{"formula": "RuVO4", "sg": "Cmmm", "case": "double counting: following, kelvin: 600", "xc": "PBEsol+DMFT at 600 K", "minimum of the magnetic-ion character at the VBM and at the CBM (DMFT, 0 if gapless or if the gap is set by a wide band) [%]": 0.0}
{"formula": "trigonal ScTi3Mn2Fe6", "sg": "P3m1", "case": "double counting: fixed, kelvin: 600", "xc": "PBEsol+DMFT at 600 K with a fixed double counting", "minimum of the magnetic-ion character at the VBM and at the CBM (DMFT, 0 if gapless or if the gap is set by a wide band) [%]": 0.0}
{"formula": "monoclinic Ca3Cr2O6", "sg": "C2/m", "case": "double counting: following, kelvin: 600", "xc": "PBEsol+DMFT at 600 K", "minimum of the magnetic-ion character at the VBM and at the CBM (DMFT, 0 if gapless or if the gap is set by a wide band) [%]": 79, "site-averaged persistent magnetic moment μ_Cr in DMFT [μ_B]": 2.9}
{"formula": "tetragonal Ca3Cu2O4Cl2", "sg": "I4/mmm", "case": "double counting: following, kelvin: 600", "xc": "PBEsol+DMFT at 600 K", "minimum of the magnetic-ion character at the VBM and at the CBM (DMFT, 0 if gapless or if the gap is set by a wide band) [%]": 66}
{"formula": "trigonal Mn5Fe4Si3", "sg": "P-3m1", "case": "double counting: fixed, kelvin: 600", "xc": "PBEsol+DMFT at 600 K with a fixed double counting", "minimum of the magnetic-ion character at the VBM and at the CBM (DMFT, 0 if gapless or if the gap is set by a wide band) [%]": 0.0}
{"formula": "cubic CaCu3Ir4O12", "sg": "Im-3", "case": "double counting: fixed, kelvin: 600", "xc": "PBEsol+DMFT at 600 K with a fixed double counting", "minimum of the magnetic-ion character at the VBM and at the CBM (DMFT, 0 if gapless or if the gap is set by a wide band) [%]": 0.0}
{"formula": "Mn2Rh3As", "sg": "P-3m1", "case": "double counting: fixed, kelvin: 600", "xc": "PBEsol+DMFT at 600 K with a fixed double counting", "minimum of the magnetic-ion character at the VBM and at the CBM (DMFT, 0 if gapless or if the gap is set by a wide band) [%]": 0.0, "site-averaged persistent magnetic moment μ_Mn in DMFT [μ_B]": 3.9}
{"formula": "orthorhombic BeMnF4", "sg": "Cmcm", "case": "double counting: following, kelvin: 600", "xc": "PBEsol+DMFT at 600 K", "minimum of the magnetic-ion character at the VBM and at the CBM (DMFT, 0 if gapless or if the gap is set by a wide band) [%]": 83, "site-averaged persistent magnetic moment μ_Mn in DMFT [μ_B]": 4.9}